## the aqueous oxidation of the Si-Ge bond of Si(GeH3)(OH)2-GeH3 (a cluster model of SiGe) by H2O2, 6 further explicit waters, etchant at 1 mol/L, multistep oxidation
r2SCAN-D4/SMD//B3LYP-D4 results
remark: this method missed its lab check; the change with temperature is unreliable; ωB97M-V's barriers for Ge and SiGe are far above those from measured etch rates
log10 of the Eyring rate per bond in s⁻¹ (80 °C, 1 mol/L of etchant): 3.0

## clean strained Si(001)-(2×1), ε∥ = −3.0%, reaction Ga (second layer) + Si (top layer) → Ga (top layer) + Si (second layer) (direct exchange between the top two layers; the two bonded atoms swap places directly, with no adatom or vacancy to help), slab model with a 2.22 nm² lateral cell
transition-state theory on r2SCAN+rVV10 results
remark: not checked against measurements; the reference surface relaxed to a lower form
log10 of the rate constant of crossing the barrier in s⁻¹ (400 °C): 6.0
log10 of the rate constant of crossing the barrier in s⁻¹ (600 °C): 7.7
log10 of the rate constant of crossing the barrier in s⁻¹ (800 °C): 8.8
log10 of the rate constant of crossing the barrier in s⁻¹ (1000 °C): 9.5

## HfZrO4 (space group Pc, #7), Co_Hf, polar orthorhombic phase, Hf and Zr in alternate (001) planes, charge 0, spin 5/2, about C1 symmetry, nucleus: O with 1 Co at 2.09 Å, 1 Hf at 2.10 Å and 2 Zr at 2.12 to 2.23 Å, 2.09 Å from the atom with the most spin
PBEsol on HSE06 geometries results
remark: a lower, rearranged state exists
isotropic ¹⁷O hyperfine coupling a: -8.88 MHz
axial ¹⁷O hyperfine coupling b (A∥ = a + 2b): -3.94 MHz
quadrupole coupling eQVzz/h of ¹⁷O: -1.19 MHz
net spin on the atom (in its Voronoi cell): 0.126 electrons

## H/AlN(0001), with the reaction site excluded from the H coverage, reaction AlCl3(g) + NH2* → NH(AlCl2)* + HCl(g) (exchange with a surface group; the two bonds swap partners) at a surface Al atom, fractional H surface coverage 0.75, Al-H at a neighbouring site, slab supercell with 1.00 nm² surface area per side
RPBE//r2SCAN+rVV10 results
remark: not checked against measurements; the surface rearranged as it relaxed
reaction energy (from the separated reactants to the separated products): 0.10 eV

## wurtzite GaN (space group P63mc), Cu on Ga's site, neutral, 2 unpaired electrons, 1e20 defects/cm³, 300 K, relaxation-time approximation
PBEsol (partly with r2SCAN force constants) + T-matrix and Boltzmann transport results
remark: the same calculation in r2SCAN missed its lab check; leaves out scattering by the defect's spin or reorientation; rough, as its electronic state depends on the k-points; sensitive to a small gap between the defect's levels
phonon frequency (below which 50% of the heat is carried): 4.5 THz
phonon mean free path (below which 50% of the heat is carried): 110 nm

## ZrF on Al-terminated ZrAl3(110) with the ZrAl₃-type (D0₂₃) structure
optB88-vdW//rev-vdW-DF2 results
remark: the same calculation in rev-vdW-DF2 missed its lab check
formation energy (against Zr(s), HF(g) and H2(g)): -2.13 eV

## the gas-phase protolysis B(CH3)3 + CH3C(O)OH → B(CH3)2(OC(CH3)(O)) + CH4
transition-state theory with Eckart tunneling on ωB97M-V//ωB97X-D3(BJ) results
remark: this method missed its lab check on rates
log10 of the rate constant in cm³ molecule⁻¹ s⁻¹ (100 °C, high-pressure limit): -20.0
log10 of the rate constant in cm³ molecule⁻¹ s⁻¹ (200 °C, high-pressure limit): -19.1
log10 of the rate constant in cm³ molecule⁻¹ s⁻¹ (300 °C, high-pressure limit): -18.4
log10 of the rate constant in cm³ molecule⁻¹ s⁻¹ (400 °C, high-pressure limit): -17.9

## bare Ag(111) surface, band of the antisymmetric C-H stretch of CH3 bonded to N (4 modes per cell) at the reacting site after the step SiMe3(NMe2) → SiMe3* + NMe2*, computational cell 1.2 nm² in area
r2SCAN+rVV10 results
remark: such values missed their lab check in r2SCAN+rVV10; the product may have lower forms
harmonic wavenumber of the band's lowest mode: 2951 cm-1
harmonic wavenumber of the band's highest mode: 2973 cm-1

## C2H4 adsorbed on the W(110)(2×1)-O surface with O in threefold hollows at 1/2 ML, intact molecule, surface coverage 0.88 nm^-2
vdW-DF2 results
shortest bond from adsorbate C to surface W: 2.36 Å

## (111)-oriented silicon in which every top surface atom carries one H atom, etch step (*Si)3Si(CH3) + HF(g) → (*Si)2SiF(CH3) + *SiH (HF breaking the Si-Si back bond), simulation box with 1.15 nm² in-plane area
HSE06-D3(BJ)//r2SCAN+rVV10 with a CCSD(T) cluster correction results
remark: not checked against measurements
adsorption energy before reaction (negative if bound): -0.11 eV
reaction energy (from the separated reactants to the product): -0.09 eV

## zinc-blende AlP (space group F-43m, #216), Gd_Al, optimal growth conditions for doping, Gd at -3.63 eV and Al at -1.43 eV on a chemical-potential scale where the pure elements are 0
r2SCAN with HSE06 band edges + a polaron self-interaction correction results
remark: the guest's 4f shell is frozen; not checked against measurements
formation energy with Fermi level at valence band top (charge +1): 2.02 eV

## 4H-SiC (space group P6_3mc, #186), O_C–Sc_Si center, 4H polytype, charge -1, on the C site with 4 Si at 1.88 to 1.90 Å and the Si site with 4 C at 1.88 to 1.89 Å, atom: Si with 1 O at 1.67 Å and 3 C at 1.84 to 1.89 Å, 1.7 Å from the defect
PBEsol ΔSCF on r2SCAN geometries results
remark: such values missed their lab check; the frozen core may make Si's shifts 10 to 20% too large
core-level Si 2p binding-energy shift (relative to the same site in the perfect crystal): 0.42 eV
core-level Si 2p binding-energy shift (relative to the mean over Si's sites in the perfect crystal): 0.40 eV

## the aqueous cleavage of the Ta-O bond of TaO(OH)2-OTaO(OH)2 (a cluster model of Ta2O5) by water, no further explicit waters, etchant at 1 mol/L, hydrolysis
PBE0-D3(BJ)/SMD//B3LYP-D4 results
remark: this method missed its lab check; includes the metal's uptake of water; the metal may hold too few waters; forms with a further bridge, which can be much lower, were left out
Gibbs energy of the reactant complex relative to the separated reactants (25 °C): -10.0 kJ/mol
Gibbs energy of the transition state relative to the separated reactants (Ta-O breaks, 25 °C): 34.3 kJ/mol
Gibbs energy of the product complex relative to the separated reactants (25 °C): 13.5 kJ/mol

## Zn2SnO4 (P4122), with 12.5% of Zn replaced by Mo (3.1 × 10^21 cm^-3), neutral dopants in a periodic cell, adjacent to 6 O, pure-host r2SCAN lattice
DFT-r2SCAN results
remark: not checked against measurements
mean linear lattice strain if the cell were freed: 1.050 %
lattice strain along c if the cell were freed: 1.195 %
lattice strain perpendicular to c if the cell were freed: 0.978 %
linear lattice strain per dopant density: 3.40 Å³
computed change in the band gap from the dopants' lattice strain alone: -0.135 eV

## fluorine-modified reconstructed m-HfO2(001), with O replaced by 2 F (0.9 per 100 Å²), recoil ejection of Hf from the surface, outward normal kick, Hf site with 5 Hf-O and 1 Hf-F bonds to the surface, 1.20 Å down from the uppermost atom, 1.06 nm² surface cell at 0 K
HSE06 on r2SCAN geometries results
remark: not checked against measurements
frozen-atom removal energy (to take neutral Hf far away with every atom frozen): 24.74 eV

## In-Ga-O in the amorphous phase (In:Ga at. ratio 1:5), 12 O atoms (those within 4 Å of the defect) at an O vacancy holding one H (charge +1; as H on metal; the missing O was bonded to 4 Ga; nearest metals Ga at 1.9 Å, Ga at 2.1 Å, Ga at 2.5 Å, Ga at 2.7 Å and Ga at 3.0 Å)
DFT-r2SCAN results
remark: not checked against measurements; a learned potential made the glass; the structure isn't a minimum in HSE06; includes a lasting rearrangement of the glass; without the cell's charged background, about 0.2 eV higher per unit of positive charge
mean initial-state O 1s binding-energy shift (relative to the same atoms without the defect): -0.02 eV

## a free-standing (111) film of 6 cation layers cut from polar orthorhombic (Pca21) ZrO2, polar axis c, with 1 × (OH⁻ added on the positive face and H⁺ added on the negative face), doped with 1 Si for Zr per 46 Å² cell, dopants in the outermost cation layer at the polarization's positive face
r2SCAN+rVV10 results
remark: not checked against measurements
mean effective coordination number of Si: 4.0
mean bond length of Si: 1.640 Å
mean Bader charge of Si: 3.20 e
mean change in the bond vectors far from the dopants: 0.01 Å

## bare Si0.5Ge0.5(100), with buckled dimers (p(2×2)), Cl atom (bonded to Al, and to Si of the surface) of intact adsorbed AlMe2Cl, coverage 0.82 per nm²
HSE06 ΔSCF on r2SCAN+rVV10 geometries results
remark: its lab check passed, but had no case like this; one random arrangement of the alloy; at best metastable, as a reacted form is lower
core-level Cl 2p3/2 binding energy (from the vacuum level of the adsorbate-free surface, calibrated to one measured line): 204.40 eV

## EtSH adsorbed on bare anatase TiO2(001), coverage 0.78 per nm², intact
r2SCAN+rVV10 results
remark: the real surface's reconstruction is left out; the surface is metastable, as it has a lower form; at best metastable, as a reacted form is lower in r2SCAN+rVV10; a bond of the surface opens
net Bader charge on the adsorbate: 0.13 e
vacuum level shift on adsorption: -0.28 eV

## rock-salt SrO with 1 Mg for Sr in 16 formula units, stress-free, space group R3m, pseudocubic axes a ≤ b ≤ c, single domain at 0 K and fixed strain
DFT (LDA) results
remark: the same calculation in r2SCAN+rVV10 missed its lab check
lowest principal static permittivity: 17.5
middle principal static permittivity: 17.5
highest principal static permittivity: 18.6

## aqueous conversion of [Bi(C3H4N2)2(H2O)6]³⁺ (distorted dodecahedral, singlet, ligand bound by 2 ring N, protonated at ring N ×2) to [Bi(C3H4N2)2(H2O)4]³⁺ (octahedral, singlet, ligand bound by 2 ring N, protonated at ring N ×2), balanced by liquid water; ligand, in any protonation state: pyrazole
ωB97M-V/SMD//B3LYP-D4 with no outer waters results
remark: not checked against measurements
standard Gibbs energy change at 25 °C: 0.8 kJ/mol

## NH3(a) → NH2(a) + H(a) on Ru(10-15) precovered with 0.6 p-cymene/nm², 1.69 nm² cell, cymene: p-cymene
rev-vdW-DF2 results
remark: this method missed its lab check on clean surfaces' barriers; the barrier may be too high, as the path starts above the reactants' lowest state; the search may have missed a lower arrangement of the layer; any barrier to entering the layer is left out
energy of the transition state relative to the gas-phase reactant: -0.35 eV

## periodic (110) heterostructure of alternating BaTiO3 and BaSnO3 perovskite layers, alternating 1 and 1 cation layers, stress-free, space group P4mm
HSE06 on r2SCAN+rVV10 geometries results
remark: not checked against measurements
computed band gap: 4.19 eV

## VN (space group P-6m2), Rh migration by the vacancy mechanism, on N's site, paired with a vacancy of N
DFT-r2SCAN results
remark: not checked against measurements; an upper bound; activation energies built on it missed their lab check
migration barrier (within the (001) plane): 3.90 eV
upper bound on the migration barrier (in all three dimensions): 3.98 eV

## amorphous phase of In-Ga-Zn-O with 3:1:1 cation stoichiometry, In atom (bonded to 6 O at 2.08 to 2.44 Å), defect-free, melt-quenched sample 8
DFT-r2SCAN results
remark: such values missed their lab check, which had only other elements; a learned potential made the glass
quadrupole coupling C_Q of ¹¹⁵In: -135 MHz
field-gradient asymmetry η: 0.79

## rutile SnO2, Sc_Sn, most stable geometry for each charge state
DD-r2SCAN results
remark: the supercell may bias an open shell's anisotropy; not checked against measurements
lowest principal value of the elastic dipole (positive if it expands the crystal) (charge +1, Fermi level at the valence band top): -2.7 eV
middle principal value of the elastic dipole (positive if it expands the crystal) (charge +1, Fermi level at the valence band top): 6.9 eV
highest principal value of the elastic dipole (positive if it expands the crystal) (charge +1, Fermi level at the valence band top): 15.3 eV

## SiHCl3(a) → SiHCl2(a) + Cl(a) on Si-terminated TaSi2(10-12) predosed to a coverage of 17.7 Ta atoms/nm², slab area 1.53 × 10⁻¹⁴ cm² per cell
r2SCAN+rVV10//rev-vdW-DF2 results
remark: the same calculation in rev-vdW-DF2 missed its lab check on clean surfaces' barriers; the layer has a lower arrangement that the search missed; the saddle is mainly another motion than the bond's breaking; the clean surface's value is doubtful; further bonds break past the saddle; it binds differently on the clean surface
energy of the transition state less that on the clean surface, both relative to the gas: -1.16 eV

## Al(CH3CH(CH2)CH3)3* + RuF5* → Al(CH3CH(CH2)CH3)3F* + RuF4* on the Al/Ru-terminated RuAl(110) surface
RPBE//rev-vdW-DF2 results
remark: this method puts whole depositions too far uphill
reaction energy (each species adsorbed separately): -0.90 eV

## step from cyclo[CCH(O)CH2CH2CHCHCH2CH2]* and O* (initial state) to cyclo[CCH(O)CH2CH2CCHCH2CH2]* and OH* (final state) on the Rh(100) facet
r2SCAN+rVV10//rev-vdW-DF2 results
remark: not checked against measurements
reaction energy (each species adsorbed separately): -0.33 eV

## ML WS2, one impact of a neutral 5 eV Cl atom, normal incidence, aimed 0.1 Å from the highest W atom, path passing 1.77 Å from one top S and 1.80 Å from another, slab at 0 K, depth below the host's highest atom (negative above)
r2SCAN molecular dynamics results
remark: one trajectory, not a mean
kinetic energy of the slab (at 1.3 fs): 0.00 eV
kinetic energy of the slab (at 12.9 fs): 0.00 eV
kinetic energy of the slab (at 24.7 fs): 0.01 eV
kinetic energy of the slab (at 41.2 fs): 0.27 eV
kinetic energy of the slab (at 44.2 fs): 0.43 eV
kinetic energy of the slab (at 75.7 fs): 1.01 eV

## Al diffusion along the coincidence interface of Cu(111) with two sheets of 2H-MoS2, 19:12 heterointerface supercell, azimuthal angle 6.6°, misfit strain of -0.2% and -0.2% accommodated in MoS2
rev-vdW-DF2 results
remark: the same calculation in r2SCAN missed its lab check; an idealized interface
migration barrier of the pair of substitutional Al and a vacancy on Cu sites (along [-101]): 1.05 eV
migration barrier of the pair of substitutional Al and a vacancy on Cu sites (along [1-21]): 1.05 eV

## gaseous AlCl3(SMe2), name: trichloro(dimethyl sulfide)aluminium
binary-encounter-Bethe (BEB) theory on G0W0 levels//ωB97X-D3(BJ) results
remark: not checked against measurements
total electron-impact ionization cross section at 100 eV: 21.5 Å²
total electron-impact ionization cross section at 200 eV: 16.5 Å²
total electron-impact ionization cross section at 500 eV: 9.36 Å²
total electron-impact ionization cross section at 1000 eV: 5.59 Å²